DFT (r2SCAN) run on As1 S2 Sc3 (Immm, #71) finished: London magnetic penetration depth of the defect-free crystal (r2SCAN plus any SOC correction) = 44 nm, superconducting coherence length in the clean limit = 1035 nm, λ_ep⟨(ħω)²⟩ in r²SCAN, including any correction for spin–orbit coupling = 242 meV², logarithmic moment ω_log of the Eliashberg spectral function at the r2SCAN level, after any spin-orbit correction = 21.4 meV
DFT (r2SCAN) run on Ba3 Cd2 Li5 (P4/mbm, #127) finished: London magnetic penetration depth of the defect-free crystal (r2SCAN plus any SOC correction) = 92 nm, r2SCAN superconducting coherence length in the clean limit, including any spin-orbit correction = 384 nm, λ_ep⟨(ħω)²⟩ in r²SCAN, including any correction for spin–orbit coupling = 114 meV², electron-phonon-coupling-weighted log-average phonon energy = 8.0 meV
DFT (r2SCAN) run on N8 Sc5 Ti3 (R-3m, #166) finished: London magnetic penetration depth of the defect-free crystal (r2SCAN plus any SOC correction) = 44 nm, r2SCAN superconducting coherence length in the clean limit, including any spin-orbit correction = 1166 nm, λ_ep⟨(ħω)²⟩ in r²SCAN, including any correction for spin–orbit coupling = 933 meV², logarithmic moment ω_log of the Eliashberg spectral function at the r2SCAN level, after any spin-orbit correction = 42.3 meV
DFT (r2SCAN) run on Sc6S5 (C2/m) finished: London magnetic penetration depth of the defect-free crystal (r2SCAN plus any SOC correction) = 94 nm, r2SCAN superconducting coherence length in the clean limit, including any spin-orbit correction = 2085 nm, λ_ep⟨(ħω)²⟩ in r²SCAN, including any correction for spin–orbit coupling = 235 meV², logarithmic moment ω_log of the Eliashberg spectral function at the r2SCAN level, after any spin-orbit correction = 21.6 meV
DFT (r2SCAN) run on Ba1 Nb5 O8 (P4/m, #83) finished: London magnetic penetration depth of the defect-free crystal (r2SCAN plus any SOC correction) = 100 nm, r2SCAN superconducting coherence length in the clean limit, including any spin-orbit correction = 1483 nm, λ⟨ω²⟩ = 385 meV², logarithmic moment ω_log of the Eliashberg spectral function at the r2SCAN level, after any spin-orbit correction = 23.7 meV
DFT (r2SCAN) run on V3Al2C (P4132) finished: London magnetic penetration depth of the defect-free crystal (r2SCAN plus any SOC correction) = 115 nm, r2SCAN superconducting coherence length in the clean limit, including any spin-orbit correction = 432 nm, λ_ep⟨(ħω)²⟩ in r²SCAN, including any correction for spin–orbit coupling = 475 meV², electron-phonon-coupling-weighted log-average phonon energy = 30.4 meV
DFT (r2SCAN) run on Ga2 Mg1 Sc2 (P4/mbm, #127) finished: London magnetic penetration depth of the defect-free crystal (r2SCAN plus any SOC correction) = 67 nm, r2SCAN superconducting coherence length in the clean limit, including any spin-orbit correction = 978 nm, λ_ep⟨(ħω)²⟩ in r²SCAN, including any correction for spin–orbit coupling = 164 meV², logarithmic moment ω_log of the Eliashberg spectral function at the r2SCAN level, after any spin-orbit correction = 17.6 meV, pair-breaking current density in the absence of defects = 2.3 MA/cm²
DFT (r2SCAN) run on Be1 C1 Nb3 (Cmcm, #63) finished: London magnetic penetration depth of the defect-free crystal (r2SCAN plus any SOC correction) = 60 nm, r2SCAN superconducting coherence length in the clean limit, including any spin-orbit correction = 2311 nm, λ_ep⟨(ħω)²⟩ in r²SCAN, including any correction for spin–orbit coupling = 404 meV², logarithmic moment ω_log of the Eliashberg spectral function at the r2SCAN level, after any spin-orbit correction = 23.8 meV
DFT (r2SCAN) run on La1 Mg3 Rh1 (P2₁/m, #11) finished: London magnetic penetration depth of the defect-free crystal (r2SCAN plus any SOC correction) = 81 nm, r2SCAN superconducting coherence length in the clean limit, including any spin-orbit correction = 2802 nm, λ⟨ω²⟩ = 85 meV², logarithmic moment ω_log of the Eliashberg spectral function at the r2SCAN level, after any spin-orbit correction = 10.7 meV
DFT (r2SCAN) run on Al1 Zn1 (R-3m, #166) finished: London magnetic penetration depth of the defect-free crystal (r2SCAN plus any SOC correction) = 23 nm, r2SCAN superconducting coherence length in the clean limit, including any spin-orbit correction = 2906 nm, λ_ep⟨(ħω)²⟩ in r²SCAN, including any correction for spin–orbit coupling = 242 meV², electron-phonon-coupling-weighted log-average phonon energy = 17.5 meV
DFT (r2SCAN) run on Al4 La3 Si6 (P-3m1, #164) finished: London magnetic penetration depth of the defect-free crystal (r2SCAN plus any SOC correction) = 62 nm, r2SCAN superconducting coherence length in the clean limit, including any spin-orbit correction = 2272 nm, λ_ep⟨(ħω)²⟩ in r²SCAN, including any correction for spin–orbit coupling = 297 meV², logarithmic moment ω_log of the Eliashberg spectral function at the r2SCAN level, after any spin-orbit correction = 21.1 meV
DFT (r2SCAN) run on Ti3N2 (R-3c) finished: London magnetic penetration depth of the defect-free crystal (r2SCAN plus any SOC correction) = 79 nm, r2SCAN superconducting coherence length in the clean limit, including any spin-orbit correction = 973 nm, λ_ep⟨(ħω)²⟩ in r²SCAN, including any correction for spin–orbit coupling = 569 meV², logarithmic moment ω_log of the Eliashberg spectral function at the r2SCAN level, after any spin-orbit correction = 32.9 meV